Simulation summary

Within HSE06, the point defect N(O) (site 2 of 2) in rhombohedral TiMg2GeO6 (space group R3) (1/24 substitution) (remark: doubtful) is found to have a calculated widest gap near the Fermi level of 2.893 eV.
Co substituting for Mn in MnFe2NiB2 (space group Fmm2) (1 in 6) was studied in PBEsol, where its density of states within about 0.4 eV of the Fermi level equals 0.777 states/eV per atom, its spin polarisation near the Fermi level equals -3.41 %, its net spin moment of the cell equals 32.2 μB and its largest spin moment on one atom equals 1.974 μB.
The (100) surface of orthorhombic Ga3AsSb2 (space group Imm2) (film thickness 6.4 Å) was studied in PBE, where its ionization energy equals 4.7 eV.
The (100) surface of RuB2 (space group Pmmn) (4.3 Å film) was studied in r2SCAN, where its work function equals 4.9 eV.
delafossite InCuO2 was studied in AM05, where its calculated smallest direct gap equals 0.768 eV.
Within r2SCAN, the neutral point defect F(i) in trirutile Fe2TeO6 (36 atoms per supercell, pure elements as reference) (remark: not the ground state; doubtful: it includes the strain energy of another functional's geometry) is found to have a formation energy of -1.3 eV.
Within PBEsol, tetragonal Zr3HfO8 (space group I-42m) is found to have an electron effective mass of 0.79 electron masses.
The neutral point defect Zr(i) in InZr2C MAX phase (space group P6_3/mmc) (32 atoms per supercell, pure elements as reference) was studied in PBEsol, where its formation energy equals 3.8 eV.